First-principles data

Formula	Symmetry	System	Method	Remark	Result
Co₂Ag	#164	(101̄0) surface plane, slab thickness = 4.5 Å	DFT-PBEsol	-	E_surf 1.66 J m⁻²
L10 VPt	-	-	r²SCAN-L	-	theoretical E_gap 0.00 eV
niobium ditelluride	#187	two-dimensional crystal, 3-layer slab	DFT-r2SCAN	-	density of states within about 0.2 eV of the Fermi energy 0.940 states/eV per atom
FeCo₃Ni	#160	Mn_Fe, 1/7 substitution	DFT-PBEsol	doubtful	density of states within about 0.4 eV of the Fermi energy 1.220 states/eV per atom; near-E_F spin polarization -40.82 %; net magnetic moment of the simulation cell (spin only) 47.07 μ_B; maximum site-projected spin moment 2.569 μ_B
Ti3Co2Cu	P4/mmm	(110) surface, 6.3 Å film	DFT (LDA)	-	magnetization M 0.00 Bohr magnetons per atom
ordered Cd₀.₂₅Hg₀.₅Zn₀.₂₅S	#156	(112̄0) surface plane, slab thickness = 8.1 Å	DFT-HSE06	-	theoretical lowest direct band-gap energy E_dir 2.224 eV
EuRu₂P₂	#139	V_Eu⁰, supercell size: 25 atoms, reference: pure elements	PET-OMat-S (machine-learned potential)	-	defect formation enthalpy ΔH_f 3.15 eV
CaPd₂Au₄	#139	(101) surface plane, slab thickness = 4.2 Å	DFT-r2SCAN	-	E_surf 1.23 J m⁻²
PuAl₄	#74	(100) surface plane, slab thickness = 6.6 Å	DFT-PBEsol	not the ground state	E_surf 1.34 J m⁻²
PdCu₈	#139	(100) surface plane, slab thickness = 7.6 Å	DFT-r2SCAN	-	electron work function 4.39 eV
Ru5Rh2Al7	P2/m	Si substituting for Al (site 3 of 4), 1 in 14	DFT-HSE06	-	ΔE_sub -0.45 eV
CaZnPtGe₂	#119	-	DFT-PBEsol	-	density of states within about 0.2 eV of the Fermi energy 0.337 states/eV per atom
Ag₂CuAl₅	#65	-	DFT-r2SCAN	-	lattice parameter a 5.550 Å; unit-cell edge length b 15.95 Å; length of lattice vector c 2.822 Å; volumetric mass density 5.508 g/cm3; ⟨d_NN⟩ 2.735 Å; Ag–neighbour distance averaged over the 12 closest atoms 2.847 Å
Ta₂NbWC₃	#160	-	DFT-PBEsol	without LO-TO splitting	top zone-centre optical mode 696 cm⁻¹
zinc-blende HgSe	F-43m	Ti substituting for Hg, 1 in 16	SevenNet-0 (machine-learned potential)	-	ΔE_sub -2.00 eV
Ti₂RhC	#166	(112̄0) surface plane, slab thickness = 8.9 Å	AM05	-	theoretical E_gap 0.00 eV